Computed values

Calculations on an O atom (bonded to 1 In and 2 Ga; 3.47 Å from the defect) at an O vacancy (charge +2; the missing O was bonded to 2 In and 1 Ga; nearest metals In at 2.1 Å, Ga at 2.2 Å, In at 2.5 Å, In at 2.9 Å and In at 3.1 Å) in In-Ga-O in the amorphous phase (In:Ga at. ratio 1:2) with DFT-r2SCAN (remark: such values missed their lab check; a learned potential made the glass; includes a lasting rearrangement of the glass) yield a ¹⁷O quadrupolar coupling constant C_Q of 6.35 MHz and a quadrupole asymmetry parameter η of 0.23.
Calculations on an O atom (bonded to 3 Ga; 2.82 Å from the defect) at an O vacancy holding one H (charge +1; as H on metal; the missing O was bonded to 2 Ga and 1 Zn; nearest metals Ga at 1.6 Å, Zn at 2.4 Å, Ga at 2.4 Å, Ga at 3.1 Å and Ga at 3.1 Å) in Ga-Zn-O in the amorphous phase (Ga:Zn at. ratio 2:1) with DFT-r2SCAN (remark: such values missed their lab check; a learned potential made the glass) yield a ¹⁷O quadrupolar coupling constant C_Q of 5.71 MHz and a quadrupole asymmetry parameter η of 0.03.
With HSE06 on r2SCAN geometries, we obtain for an O atom (bonded to 3 Ga; 3.70 Å from the defect) at interstitial H (charge +1; as a hydroxyl; nearest metals Ga at 2.3 Å, Ga at 2.5 Å, Ga at 2.6 Å, Ga at 3.0 Å and Ga at 3.2 Å) in In-Ga-O in the amorphous phase (In:Ga at. ratio 1:5) (remark: such values missed their lab check; a learned potential made the glass) a ¹⁷O quadrupolar coupling constant C_Q of 5.91 MHz.
Calculations on an O atom (bonded to 1 In and 2 Ga; 2.97 Å from the defect) at an O vacancy (charge 0; the missing O was bonded to 3 Ga; nearest metals Ga at 1.5 Å, Ga at 1.7 Å, Ga at 2.5 Å, Ga at 3.3 Å and Ga at 3.5 Å) in amorphous multicomponent oxide with In, Ga and Zn cations in a mole ratio of 1:4:1 with HSE06 on r2SCAN geometries (remark: such values missed their lab check; a learned potential made the glass) yield a ¹⁷O quadrupolar coupling constant C_Q of 5.39 MHz.
Calculations on an O atom (bonded to 2 In and 1 Ga; 3.98 Å from the defect) at interstitial H (charge -1; as H on metal; nearest metals In at 1.8 Å, In at 2.0 Å, In at 3.0 Å, In at 3.4 Å and Ga at 3.5 Å) in amorphous In-Ga oxide (In:Ga = 2:1) with DFT-r2SCAN (remark: such values missed their lab check; a learned potential made the glass; usually not the lowest form at this charge; includes a lasting rearrangement of the glass) yield a ¹⁷O quadrupolar coupling constant C_Q of 5.77 MHz and a quadrupole asymmetry parameter η of 0.67.
With LAK on r2SCAN geometries, we obtain for an O atom (bonded to 2 Ga and 1 Zn; 3.75 Å from the defect) at interstitial H (charge -1; as H on metal; nearest metals Zn at 1.6 Å, Zn at 1.8 Å, Ga at 2.8 Å, Zn at 2.9 Å and Zn at 2.9 Å) in Ga-Zn-O in the amorphous phase (Ga:Zn at. ratio 1:1) (remark: such values missed their lab check; a learned potential made the glass; usually not the lowest form at this charge) a ¹⁷O quadrupolar coupling constant C_Q of 4.96 MHz.
Calculations on an O atom (bonded to 3 Ga at 1.84 to 1.98 Å) in amorphous In-Ga-Zn oxide (In:Ga:Zn = 2:3:1) (defect-free, quenched sample 5) with DFT-r2SCAN (remark: such values missed their lab check; a learned potential made the glass) yield a ¹⁷O quadrupolar coupling constant C_Q of 5.90 MHz and a quadrupole asymmetry parameter η of 0.48.
Calculations on an O atom (bonded to 2 Ga and 1 Zn at 1.81 to 2.03 Å) in Ga-Zn-O in the amorphous phase (Ga:Zn at. ratio 5:1) (undefected host, quenched structure no. 6) with HSE06 on r2SCAN geometries (remark: such values missed their lab check; a learned potential made the glass; the sign means little, as η is near 1) yield a ¹⁷O quadrupolar coupling constant C_Q of -5.21 MHz.
With LAK on r2SCAN geometries, we obtain for an O atom (neighbours Ga at 1.89 Å (which has 4 O), Ga at 1.93 Å (4 O), Ga at 1.97 Å (5 O); 2.45 Å from the defect) at an O vacancy holding two H (charge 0; as two H on metals; the missing O was bonded to 3 Ga; nearest metals Ga at 1.6 Å, Ga at 2.1 Å, Ga at 2.4 Å, In at 3.3 Å and Ga at 3.4 Å) in In-Ga-O in the amorphous phase (In:Ga at. ratio 1:1) (remark: such values missed their lab check; a learned potential made the glass; includes a lasting rearrangement of the glass) a ¹⁷O quadrupolar coupling constant C_Q of 4.83 MHz and a quadrupole asymmetry parameter η of 0.55.
Calculations on an O atom (bonded to 1 Ga and 2 Zn; 2.46 Å from the defect) at an O vacancy holding one H (charge -1; as H on metal; the missing O was bonded to 1 In, 1 Ga and 1 Zn; nearest metals Zn at 1.7 Å, Ga at 1.7 Å, In at 2.3 Å, In at 2.8 Å and Zn at 3.2 Å) in amorphous In-Ga-Zn oxide (In:Ga:Zn = 2:1:3) with DFT-r2SCAN (remark: such values missed their lab check; a learned potential made the glass; it may ionize in a larger cell; metals trap two of the electrons, and in HSE06 such forms are almost never as stable as charge +1; the sign means little, as η is near 1) yield a ¹⁷O quadrupolar coupling constant C_Q of -4.50 MHz and a quadrupole asymmetry parameter η of 0.98.
With LAK on r2SCAN geometries, we obtain for an O atom (neighbours Ga at 1.96 Å (which has 4 O), Ga at 1.98 Å (4 O), Zn at 1.98 Å (4 O), Zn at 2.24 Å (4 O); 2.81 Å from the defect) at an O vacancy (charge +2; the missing O was bonded to 2 Ga and 2 Zn; nearest metals Zn at 2.1 Å, Ga at 2.5 Å, Zn at 2.5 Å, Ga at 3.3 Å and Ga at 3.3 Å) in amorphous multicomponent oxide with In, Ga and Zn cations in a mole ratio of 1:3:6 (remark: such values missed their lab check; a learned potential made the glass; includes a lasting rearrangement of the glass) a ¹⁷O quadrupolar coupling constant C_Q of 3.23 MHz and a quadrupole asymmetry parameter η of 0.68.